First-principles data

We ran transition-state theory on r²SCAN+rVV10 (no better than guessing on published processes) on the initial uptake of dichlorobis(cyclopentadienyl)hafnium after the inhibitor bis(dimethylamino)dimethylsilane (100 Pa; a layer with a one-molecule gap in each cell wherever it stays) on bare W(110) vs. amorphous Si$_{3}$N$_{4}$ (4.3 nm⁻² NH$_{2}$, 4.3 nm⁻² NH) (precursor at 10 Pa) (remark: this method missed its lab check on sticking probabilities; first steps on ideal surfaces, not a film's selectivity; one patch of a glass that a learned potential made; the reference surface relaxed to a lower form; the slab has a lower form; this approach missed its lab check on selectivity; uptake on W(110) may be too high) and found that its base-10 logarithm of the uptake rate on W(110) relative to Si$_{3}$N$_{4}$ at 150 °C is 8.2 and its base-10 logarithm of the uptake rate on W(110) relative to Si$_{3}$N$_{4}$ at 250 °C is 7.2.